First-principles data

Compound; Space group; Case; Theory; Remark; Result
TiW3CN3; Pmm2, orthorhombic; -; PBEsol; without LO-TO splitting; highest optical phonon frequency at Γ 690 1/cm
rock-salt HfN; Fm-3m; +1.8% shear strain between [110] and [001]; PET-OMAD-S (machine-learned potential); -; "E_strained − E_unstrained 1.425 meV atom⁻¹; shear stress component 2.191 GPa"
LaCo2GeSi; I4mm, tetragonal; -; PBEsol+DMFT; -; "highest long-lived on-site d-electron moment in the paramagnetic (PM) phase 0.230 μ_B; maximum equal-time d-shell moment 1.416 μ_B; quasi-particle mass in units of the bare band mass 1.338"
dhcp Pd; P63/mmc; +1.6% uniaxial strain along [11-20]; GFN1-xTB (tight binding); -; softest optical mode frequency at q = 0 (negative if unstable) 38.61 1/cm
In3B3As4Sb2; P3m1, trigonal; -; PET-OMat-S (machine-learned potential); -; "Hill-averaged shear modulus GH 22.43 GPa; Hill-averaged Young's modulus 59.84 GPa; elastic stiffness constant C11 76.64 GPa; elastic stiffness constant C12 34.92 GPa; elastic stiffness constant C13 58.34 GPa; elastic stiffness constant C33 123.5 GPa"
stannite Cu2CdSnS4; I-42m, tetragonal; +3.6% uniaxial strain along [100]; PBEsol; -; "E_strained − E_unstrained 3.592 meV atom⁻¹; tension-positive uniaxial stress 1.615 GPa"
InAl3P3As; Pmm2; -; GFN1-xTB (tight binding); -; atomic volume 22.6 A^3/atom
LiRhIn2; Fm-3m, cubic; -; WC; -; softest optical mode frequency at q = 0 (negative if unstable) 138.7 1/cm
CuSiSO2; Pmc21; at 1 GPa; r2SCAN+D3(BJ); doubtful: two programs disagree under rVV10; "cell length b 5.947 Å; length of lattice vector c 7.910 Å"
SrHfF6; R-3m, rhombohedral; on the lattice of SrTiF6; r2SCAN; without LO-TO splitting; highest optical phonon frequency at Γ 672 1/cm
Ga7NAs6; R3; -; PBEsol; without LO-TO splitting; highest optical phonon frequency at Γ 508 1/cm
CuAl3As2S2; P-4m2, tetragonal; -; HSE06; -; calculated energy gap 2.33 eV